Task: estimate the WC result for the (001) surface plane of rock-salt PbSe [Fm-3m] (15.5 Å thick) (remark: doubtful: it includes the strain energy of another functional's geometry).
Answer: surface energy 0.25 J/m2

Task: estimate the SevenNet-0 (machine-learned potential) result for a neutral vacancy on the S sublattice (next to 3 Cd and 1 Zn) in rhombohedral Cd₃ZnS₂Se₂ [R3m] (32-atom host supercell, chemical potentials taken from the elemental phases).
Answer: formation energy 2.38 eV

Q: What does HSE06@PBE give for wurtzite CdS [P63mc]?
A: The calculated smallest direct gap is 1.975 eV.
In experiments on it, the band gap is 2.4 eV (greenockite).

Q: What does DFT-PBEsol give for orthorhombic ordered Mg₀.₂₅Cd₀.₇₅O [Amm2]?
A: The formation energy is -1.40 eV/atom.

Q: What does optB88-vdW give for hexagonal MoPBr [P6₃mc] (remark: doubtful: it includes the strain energy of another functional's geometry)?
A: The formation energy is -0.36 eV/atom.

Task: estimate the rev-vdW-DF2 result for hexagonal Na₉Cd₂Ag₁₆ intermetallic [P-62m] (distant pair).
Answer: density of states within about 0.4 eV of the Fermi level 0.268 states/eV per atom

Q: What does DFT-r2SCAN give for the (100) surface of Cd5S2Se2Te [I-4m2] (6.5 Å film)?
A: The ionization potential is 5.52 eV.

Q: What does DFT-PBE give for Sn at the As position in rhombohedral LiAsF₆ [R-3] (substitution level 1/4)?
A: The lattice constant a is 5.358 Å, the lattice constant c is 13.53 Å, the mean distance from the doped site to its 6 nearest neighbours is 1.986 Å and the change in volume per atom is 8.096 %.

Task: estimate the DFT-PBE result for the (11-20) surface plane of CuPt-ordered GaAs₀.₅Sb₀.₅ (6.3 Å thick).
Answer: electron affinity 4.44 eV

Q: What does PBE+D3(BJ) give for a sheet of tetragonal CuSnO₂ (copper tin oxide) [P4mm] (2-layer stack)?
A: The cleavage energy is 0.39 J/m2.

Task: estimate the rSCAN result for O at the N position (next to 3 In and 3 Sc) in trigonal InScAlN₃ (indium scandium aluminum nitride) [P3m1] (dopant: O, 16.7%).
Answer: calculated widest gap near the Fermi level 0.232 eV and calculated gap between filled and empty levels 0.000 eV

Q: What does DFT-r2SCAN give for the (001) surface plane of tetragonal YSc₄N₅ (yttrium scandium nitride) [I4/m] (4.6 Å thick)?
A: The surface energy is 1.19 J/m2.